Simulation summary

B4Rh6ScSr in Pmmm / DFT (r2SCAN) / magnitude of C_Q(Sc): 6.23 MHz / max. NQR freq. (Sc): 1.19 MHz
Cr4HfTa in F-43m / DFT (r2SCAN) / spectral reflectance R(λ) at 450 nm: 64 % / spectral reflectance R(λ) at 550 nm: 66 % / spectral reflectance R(λ) at 633 nm: 66 % / spectral reflectance R(λ) at 650 nm: 67 %
F6In2Zr in P-3m1 / hybrid DFT (HSE06) / calculated direct band gap: 2.76 eV / bandgap calculated with spin–orbit coupling (SOC): 1.66 eV
Mg2Pd9Rh in P4/mmm / DFT (r2SCAN) / calculated VBM–CBM gap: 0.00 eV
Al3ZnZr2 in P63/mmc / DFT (r2SCAN) / orbital-resolved DOS at E_F for Zr 4d (eV⁻¹ per Zr atom): 1.17 / orbital-resolved DOS at E_F for Zn 3d (eV⁻¹ per Zn atom): 0.018 / orbital-resolved DOS at E_F for Al 3p (eV⁻¹ per Al atom): 0.13
C18H8B2N4O4 in P-1 / r2SCAN+rVV10 shifted to the HSE06 gap / direct absorption onset at α = 10 μm⁻¹: 1.48 eV / ideal solar cell efficiency for a 0.5 μm thick absorber with direct absorption only: 18.3 %
Nb2O9Sr4 in P63/m / DFT (r2SCAN) / G: 43.3 GPa / Young modulus: 113 GPa / lateral contraction ratio ν: 0.30 / density ρ: 4.80 g cm⁻³ / bulk modulus under hydrostatic loading: 90.0 GPa / universal anisotropy index A^U: 0.19
As4HfNi3PdZr2 in Pm / DFT (r2SCAN) / orbital-resolved DOS at E_F for Hf 5d (eV⁻¹ per Hf atom): 0.16 / orbital-resolved DOS at E_F for Zr 4d (eV⁻¹ per Zr atom): 0.18 / orbital-resolved DOS at E_F for Ni 3d (eV⁻¹ per Ni atom): 0.14 / orbital-resolved DOS at E_F for Pd 4d (eV⁻¹ per Pd atom): 0.063 / orbital-resolved DOS at E_F for As 4s (eV⁻¹ per As atom): 0.004 / orbital-resolved DOS at E_F for As 4p (eV⁻¹ per As atom): 0.057
B2TaW in Pmc21 / DFT (r2SCAN) / density of states at the Fermi level with spin-orbit coupling: 0.34 per eV per atom / E_coh with spin-orbit coupling: 7.50 eV per atom
GdO19Ta7 in P-6c2 / DFT (r2SCAN) / net magnetization: 0.26 Bohr magnetons per atom
Tl2InVBr6 in P-1 / hybrid DFT (HSE06) / calculated direct band gap: 1.51 eV / bandgap calculated with spin–orbit coupling (SOC): 1.49 eV
Au4InMg2Y in R-3m / DFT (r2SCAN) / average QTAIM charge of Y: 1.83 e / average QTAIM charge of Mg: 1.59 e / average QTAIM charge of Au: -1.39 e / average QTAIM charge of In: 0.56 e